Calculated properties

At the HSE06 on r2SCAN geometries level, an In atom (bonded to 5 O at 2.08 to 2.18 Å) in amorphous multicomponent oxide with In, Ga and Zn cations in a mole ratio of 2:1:1 (pristine, quenched model 5) (remark: such values missed their lab check, which had only other elements; a learned potential made the glass) shows a ¹¹⁵In C_Q of 168 MHz.
According to r2SCAN with semicore states, an In atom (bonded to 5 O at 2.05 to 2.20 Å) in amorphous In-Ga-Zn oxide (In:Ga:Zn = 10:1:1) (defect-free, quenched sample 1) (remark: such values missed their lab check, which had only other elements; a learned potential made the glass) has a ¹¹⁵In C_Q of -175 MHz.
At the r²SCAN level, an In atom (bonded to 6 O at 2.13 to 2.39 Å) in amorphous ternary oxide containing indium and zinc in a mole ratio of 5 to 1 (pristine, quenched model 2) (remark: such values missed their lab check, which had only other elements; a learned potential made the glass) shows a ¹¹⁵In C_Q of 226 MHz and a η (EFG) of 0.56.
According to HSE06 on r2SCAN geometries, an In atom (bonded to 5 O at 2.05 to 2.37 Å) in InGaZnO4 (amorphous) (pristine, quenched model 5) (remark: such values missed their lab check, which had only other elements; a learned potential made the glass) has a ¹¹⁵In C_Q of -268 MHz.
According to LAK on r2SCAN geometries, an In atom (neighbours O at 2.12, 2.14, 2.15 and 2.15 Å; H at 1.81 Å; nearest metal In at 3.17 Å; 1.81 Å from the defect) at interstitial H (charge -1; as H on metal; nearest metals In at 1.8 Å, In at 2.0 Å, In at 2.4 Å, In at 3.2 Å and In at 3.6 Å) in amorphous multicomponent oxide with In, Ga and Zn cations in a mole ratio of 4:1:1 (remark: such values missed their lab check, which had only other elements; a learned potential made the glass; the structure isn't a minimum in HSE06; usually not the lowest form at this charge; includes a lasting rearrangement of the glass; the sign means little, as η is near 1) has a ¹¹⁵In C_Q of 260 MHz and a η (EFG) of 0.98.
According to LAK on r2SCAN geometries, an In atom (bonded to 5 O; 3.06 Å from the defect) at an O vacancy (charge +2; the missing O was bonded to 2 In and 1 Zn; nearest metals In at 2.3 Å, In at 2.4 Å, Zn at 2.8 Å, In at 2.8 Å and In at 3.1 Å) in amorphous multicomponent oxide with In, Ga and Zn cations in a mole ratio of 2:1:2 (remark: such values missed their lab check, which had only other elements; a learned potential made the glass) has a ¹¹⁵In C_Q of -228 MHz.
At the HSE06 on r2SCAN geometries level, an In atom (with a share of the trapped electrons; neighbours O at 2.05, 2.10, 2.24 and 2.38 Å; nearest metal In at 2.89 Å; 2.71 Å from the defect) at interstitial H (charge -1; as a hydroxyl; nearest metals In at 2.7 Å, In at 2.7 Å, In at 2.8 Å, In at 3.0 Å and In at 3.1 Å) in amorphous In2O3 (remark: such values missed their lab check, which had only other elements; a learned potential made the glass; it may ionize in a larger cell; metals trap two of the electrons, and in HSE06 such forms are almost never as stable as charge +1) shows a ¹¹⁵In C_Q of 247 MHz and a η (EFG) of 0.34.
According to r²SCAN, an In atom (bonded to 5 O; to 6 O without the defect; 2.90 Å from the defect) at an O vacancy holding two H (charge +2; as one H on metal and a hydroxyl; the missing O was bonded to 3 In and 1 Zn; nearest metals In at 2.0 Å, Zn at 2.1 Å, In at 2.3 Å, In at 2.7 Å and Ga at 3.1 Å) in amorphous multicomponent oxide with In, Ga and Zn cations in a mole ratio of 4:2:3 (remark: such values missed their lab check, which had only other elements; a learned potential made the glass) has a ¹¹⁵In C_Q of 215 MHz and a η (EFG) of 0.84.
According to HSE06 on r2SCAN geometries, an In atom (bonded to 6 O at 2.06 to 2.28 Å) in amorphous multicomponent oxide with In, Ga and Zn cations in a mole ratio of 3:1:1 (pristine, quenched model 4) (remark: such values missed their lab check, which had only other elements; a learned potential made the glass) has a ¹¹⁵In C_Q of 231 MHz.
According to r²SCAN, an In atom (bonded to 6 O; to 5 O without the defect; 3.73 Å from the defect) at an O vacancy holding one H (charge +1; as H on metal; the missing O was bonded to 3 In; nearest metals In at 2.0 Å, In at 2.1 Å, In at 2.8 Å, In at 3.3 Å and In at 3.7 Å) in amorphous ternary oxide containing indium and zinc in a mole ratio of 2 to 1 (remark: such values missed their lab check, which had only other elements; a learned potential made the glass) has a ¹¹⁵In C_Q of -204 MHz and a η (EFG) of 0.54.
According to r²SCAN, an In atom (bonded to 6 O; 3.17 Å from the defect) at interstitial H (charge -1; as a hydroxyl; nearest metals Zn at 2.6 Å, In at 2.6 Å, Zn at 3.0 Å, In at 3.0 Å and In at 3.2 Å) in amorphous multicomponent oxide with In, Ga and Zn cations in a mole ratio of 5:1:3 (remark: such values missed their lab check, which had only other elements; a learned potential made the glass; it may ionize in a larger cell; metals trap two of the electrons, and in HSE06 such forms are almost never as stable as charge +1; includes a lasting rearrangement of the glass) has a ¹¹⁵In C_Q of 180 MHz and a η (EFG) of 0.74.
At the r2SCAN with semicore states level, an In atom (bonded to 6 O at 2.06 to 2.34 Å) in amorphous ternary oxide containing indium and gallium in a mole ratio of 3 to 1 (pristine, quenched model 4) (remark: such values missed their lab check, which had only other elements; a learned potential made the glass) shows a ¹¹⁵In C_Q of -153 MHz.
At the HSE06 on r2SCAN geometries level, an In atom (bonded to 5 O; 2.07 Å from the defect) at an O vacancy (charge +2; the missing O was bonded to 1 In and 3 Zn; nearest metals Zn at 1.9 Å, In at 2.1 Å, Zn at 2.2 Å, Zn at 3.1 Å and Zn at 3.2 Å) in amorphous ternary oxide containing indium and zinc in a mole ratio of 1 to 1 (remark: such values missed their lab check, which had only other elements; a learned potential made the glass) shows a ¹¹⁵In C_Q of -343 MHz.
According to HSE06 on r2SCAN geometries, an In atom (bonded to 5 O at 2.03 to 2.52 Å) in amorphous multicomponent oxide with In, Ga and Zn cations in a mole ratio of 1:4:1 (pristine, quenched model 1) (remark: such values missed their lab check, which had only other elements; a learned potential made the glass) has a ¹¹⁵In C_Q of -260 MHz.
At the LAK on r2SCAN geometries level, an In atom (bonded to 6 O; 3.59 Å from the defect) at an O vacancy holding one H (charge -1; as H on metal; the missing O was bonded to 1 Ga and 2 Zn; nearest metals Zn at 1.6 Å, Zn at 1.7 Å, Zn at 2.1 Å, Zn at 2.2 Å and Zn at 3.3 Å) in amorphous multicomponent oxide with In, Ga and Zn cations in a mole ratio of 1:1:4 (remark: such values missed their lab check, which had only other elements; a learned potential made the glass; it may ionize in a larger cell; metals trap two of the electrons, and in HSE06 such forms are almost never as stable as charge +1; includes a lasting rearrangement of the glass) shows a ¹¹⁵In C_Q of 207 MHz.